Q: What does PBEsol give for Ta2W3Mo2 intermetallic (R-3m, no. 166) (+2% isotropic strain within the (0001) plane)?
A: The calculated VBM–CBM gap is 0.0 eV.

Q: What does LDA give for WIrCu4 intermetallic (F-43m, no. 216)?
A: The frequency of the lowest Γ-point optical mode (negative values denote imaginary frequencies) is 103.7 cm-1.